Simulation summary

We ran PBEsol ΔSCF on r2SCAN geometries on Li on Zn's site next to Sn on Zn's site in wurtzite ZnO (P63mc) (charge +1, atom: Li with 4 O at 1.91 to 2.07 Å, part of the defect) (remark: such values missed their lab check, which had only other elements) and found that its Li 1s core-level binding energy shift relative to substitutional Li on the Zn site in charge state -1 is 0.98 eV.